Computed values

## BaGeF6 (R-3m), +0.8% biaxial strain in the (0001) plane
WC results
remark: without LO-TO splitting
highest zone-center phonon frequency: 574 cm⁻¹